Calculations on a free-standing (210) film of 16 cation layers cut from rock salt (Fm-3m) MgO (2×1 cell, with 2 HF taken up on each face per 39 Å² cell) with one-shot HSE06 on r2SCAN+rVV10 orbitals and geometries (remark: this method missed its lab check; sensitive to the arrangement of H; the k-mesh can miss a band edge) yield an ionization energy from the bulk VBM averaged over both surfaces of 7.17 eV.
With r2SCAN+rVV10, we obtain for an isolated slab with 5 metal-atom layers built from bulk P42/nmc ZrO₂ in the (101) orientation (indexed to lattice parameters 3.6, 3.6 and 5.2 Å, peroxo groups on both faces, from 1 added O per 45 Å² cell on each) (remark: not checked against measurements; the k-mesh can miss a band edge) an ionisation energy (mean of both faces) of 6.80 eV, an average electron affinity (EA) of the top and bottom surfaces of 3.54 eV and a computed energy gap (counting any surface states) of 3.26 eV.
Calculations on the 6-cation-layer rutile (P42/mnm) TiO₂(101) slab in vacuum (2×1 in-plane cell, uptake of 5 HF per face per 50 Å²) with r2SCAN+rVV10 (remark: the same calculation in HSE06 missed its lab check; some molecules are loosely bound and turn easily; sensitive to the arrangement of H; the k-mesh can miss a band edge) yield an ionization energy from the bulk VBM averaged over both surfaces of 7.61 eV.
Calculations on an unsupported (010) nanosheet comprising 6 cationic layers of orthorhombic Pca21-HfO₂ (polar along c, each face carrying 1 H₂O per 26 Å² surface cell) with one-shot HSE06 on r2SCAN+rVV10 orbitals and geometries (remark: not checked against measurements; sensitive to the arrangement of H; the k-mesh can miss a band edge) yield an ionisation energy (mean of both faces) of 7.60 eV, an average electron affinity (EA) of the top and bottom surfaces of 1.47 eV and a computed energy gap (counting any surface states) of 6.13 eV.